DFT results

Task: estimate the HSE06 + SOC result for monoclinic TaS$_{5}$ in No. 11.
Answer: Seebeck coeff. (intrinsic, 2nd most conductive direction, 300 K) -1 uV/K, Seebeck coeff. (intrinsic, 2nd most conductive direction, 600 K) -2 uV/K and Seebeck coeff. (intrinsic, 2nd most conductive direction, 900 K) -3 uV/K

Task: estimate the HSE06 + SOC result for monoclinic Ba$_{3}$Ge$_{2}$N$_{2}$ in No. 11.
Answer: Seebeck coeff. (intrinsic, 2nd most conductive direction, 300 K) 1 uV/K, Seebeck coeff. (intrinsic, 2nd most conductive direction, 600 K) 0 uV/K and Seebeck coeff. (intrinsic, 2nd most conductive direction, 900 K) -4 uV/K

Task: estimate the HSE06 + SOC result for trigonal Bi$_{2}$Ge$_{2}$S$_{5}$ in No. 164.
Answer: undoped thermopower at 900 K with ∇T along a -49 uV/K

Q: What does HSE06 + SOC give for hexagonal ZnWN$_{2}$ in No. 186?
A: The undoped thermopower at room temperature with ∇T along a is -2 uV/K.

Q: What does HSE06 + SOC give for rhombohedral Ag$_{3}$VSe$_{3}$S in No. 160 (remark: The electrons are so heavy that they may hop rather than move in bands, which the calculation assumes)?
A: The undoped thermopower at 900 K with ∇T along a is 765 uV/K and the intrinsic S$_{cc}$(900 K) is 777 uV/K.

Q: What does HSE06 + SOC give for monoclinic BeAs$_{2}$ in No. 14?
A: The intrinsic Seebeck coefficient along the direction of highest electrical conductivity at 600 K is 20 uV/K, the Seebeck coeff. (intrinsic, 2nd most conductive direction, 600 K) is 442 uV/K and the S (undoped, third-best conducting axis, 600 K) is -458 uV/K.

Task: estimate the r2SCAN + SOC result for trigonal BaCa$_{2}$Te$_{3}$ in No. 164.
Answer: intrinsic S$_{cc}$(900 K) -211 uV/K

Q: What does HSE06 + SOC give for monoclinic Cu$_{2}$ZrTeSeS in No. 12?
A: The intrinsic Seebeck coefficient along the direction of highest electrical conductivity at room temperature is 608 uV/K and the Seebeck coeff. (intrinsic, 2nd most conductive direction, 300 K) is 923 uV/K.

Q: What does r2SCAN + SOC give for tetragonal BaPdTe in No. 109 (remark: The undoped crystal's own electrons and holes change the coefficient by 10 μV/K or more up to 10¹⁸ per cm³ at 600 K and up to 10¹⁹ at 900 K, and the second set's often at heavier doping and lower temperature too. Those values hang on the gap, and on giving electrons and holes the same relaxation time. r2SCAN usually makes a gap too narrow. HSE06 gives these bands a gap of 1.08 eV)?
A: The undoped thermopower at room temperature with ∇T along a is -630 uV/K.

Q: What does r2SCAN + SOC give for rhombohedral Bi$_{2}$MgTe$_{4}$ in No. 166 (remark: The undoped crystal's own electrons and holes change the coefficient by 10 μV/K or more up to 10¹⁸ per cm³ at 300 K, up to 10¹⁹ at 600 K and up to 10²⁰ at 900 K, and the second set's often at heavier doping and lower temperature too. Those values, of which some even have their sign reversed, hang on the gap, and on giving electrons and holes the same relaxation time. r2SCAN usually makes a gap too narrow. HSE06 gives these bands a gap of 0.16 eV)?
A: The intrinsic S$_{cc}$(900 K) is 56 uV/K.

Task: estimate the r2SCAN + SOC result for hexagonal Zn$_{2}$In$_{2}$S$_{5}$ in No. 186 (remark: The undoped crystal's own electrons and holes change the coefficient by 10 μV/K or more up to 10¹⁹ per cm³ at 600 K and up to 10¹⁹ at 900 K, and the second set's often at heavier doping and lower temperature too. Those values, of which some even have their sign reversed, hang on the gap, and on giving electrons and holes the same relaxation time. r2SCAN usually makes a gap too narrow. HSE06 gives these bands a gap of 0.85 eV).
Answer: intrinsic S$_{cc}$(300 K) -694 uV/K and intrinsic S$_{cc}$(600 K) -384 uV/K

Q: What does r2SCAN + SOC give for BaSrAuN in Cmcm (remark: The undoped crystal's own electrons and holes change the coefficient by 10 μV/K or more up to 10¹⁹ per cm³ at 300 K, up to 10²⁰ at 600 K and up to 10²¹ at 900 K, and the second set's often at heavier doping and lower temperature too. Those values, of which some even have their sign reversed, hang on the gap, and on giving electrons and holes the same relaxation time. r2SCAN usually makes a gap too narrow)?
A: The intrinsic S$_{cc}$(900 K) is 0 uV/K.

Q: What does r2SCAN + SOC give for trigonal BiInWO$_{6}$ in No. 163?
A: The undoped thermopower at 900 K with ∇T along a is 18 uV/K.

Q: What does HSE06 + SOC give for rhombohedral La$_{6}$CrO$_{12}$ in No. 148 (remark: The holes are so heavy that they may hop rather than move in bands, which the calculation assumes)?
A: The intrinsic S at 900 K is 857 uV/K.

Task: estimate the HSE06 + SOC result for orthorhombic YCuSnSe$_{2}$S in No. 63.
Answer: undoped thermopower at 900 K with ∇T along a -383 uV/K, undoped thermopower at 900 K with ∇T along b -132 uV/K and intrinsic S$_{cc}$(900 K) -522 uV/K

Task: estimate the r2SCAN + SOC result for alpha-silver antimony sulfide in No. 15.
Answer: intrinsic S at 900 K -347 uV/K

Task: estimate the HSE06 + SOC result for Y2Ti2O5S2 in I4/mmm.
Answer: undoped thermopower at 900 K with ∇T along a -228 uV/K

Task: estimate the r2SCAN + SOC result for orthorhombic SrYCuTeS$_{2}$ in No. 63 (remark: The undoped crystal's own electrons and holes change the coefficient by 10 μV/K or more up to 10¹⁸ per cm³ at 900 K, and the second set's often at heavier doping and lower temperature too. Those values hang on the gap, and on giving electrons and holes the same relaxation time. r2SCAN usually makes a gap too narrow. HSE06 gives these bands a gap of 1.42 eV).
Answer: intrinsic S$_{cc}$(900 K) 21 uV/K

Task: estimate the r2SCAN + SOC result for tetragonal BaSrCu$_{2}$S$_{2}$F$_{2}$ in No. 99.
Answer: intrinsic S at 900 K -638 uV/K

Q: What does r2SCAN + SOC give for monoclinic Co$_{2}$PdNb$_{4}$Se$_{12}$ in No. 12 (remark: The undoped crystal's own electrons and holes change the coefficient by 10 μV/K or more up to 10²⁰ per cm³ at 300 K, up to 10²¹ at 600 K and up to 10²¹ at 900 K, and the second set's often at heavier doping and lower temperature too. Those values, of which some even have their sign reversed, hang on the overlap, and on giving electrons and holes the same relaxation time. r2SCAN can close a real gap)?
A: The intrinsic S at room temperature is -27 uV/K, the intrinsic S at 600 K is -18 uV/K and the intrinsic S at 900 K is -9 uV/K.

Q: What does r2SCAN + SOC give for LaNb7O12 in P21/c (remark: The undoped crystal's own electrons and holes change the coefficient by 10 μV/K or more up to 10¹⁹ per cm³ at 600 K and up to 10²⁰ at 900 K, and the second set's often at heavier doping and lower temperature too. Those values hang on the gap, and on giving electrons and holes the same relaxation time. r2SCAN usually makes a gap too narrow)?
A: The intrinsic Seebeck coefficient along the direction of highest electrical conductivity at room temperature is 22 uV/K, the intrinsic Seebeck coefficient along the direction of highest electrical conductivity at 600 K is 84 uV/K, the intrinsic Seebeck coefficient along the direction of highest electrical conductivity at 900 K is 64 uV/K, the Seebeck coeff. (intrinsic, 2nd most conductive direction, 600 K) is 53 uV/K and the Seebeck coeff. (intrinsic, 2nd most conductive direction, 900 K) is 16 uV/K.

Q: What does HSE06 + SOC give for rhombohedral As$_{2}$Te$_{2}$Se in No. 166?
A: The undoped thermopower at room temperature with ∇T along a is -532 uV/K and the intrinsic S$_{cc}$(300 K) is 557 uV/K.

Task: estimate the HSE06 + SOC result for triclinic PdSi$_{3}$P$_{2}$ in No. 1.
Answer: Seebeck coeff. (intrinsic, 2nd most conductive direction, 900 K) 82 uV/K

Q: What does r2SCAN + SOC give for orthorhombic indium sulphide (In$_{2}$S$_{3}$) in No. 36?
A: The intrinsic S at 900 K is -609 uV/K.